First-principles data

Task: estimate the r2SCAN+U result for Ag3CuO4 [C2/c].
Answer: incompressibility 93 GPa

Task: estimate the r2SCAN+rVV10 result for Cd2ZnTe3 [P42/mmc].
Answer: incompressibility 35 GPa

Task: estimate the r2SCAN result for CaTcRuGe2 [I-4m2].
Answer: incompressibility 112 GPa

Q: What does r2SCAN give for Fe2Ga5Al [P21]?
A: The incompressibility is 108 GPa.

Q: What does r2SCAN give for SiB4O8 [Pba2]?
A: The incompressibility is 148 GPa.

Task: estimate the r2SCAN+rVV10 result for ScSnS2 [R-3m].
Answer: incompressibility 60 GPa

Q: What does r2SCAN+U give for K5Ni6O12 [P1]?
A: The incompressibility is 50 GPa.

Task: estimate the r2SCAN result for Mo5B6 [Cmmm].
Answer: incompressibility 324 GPa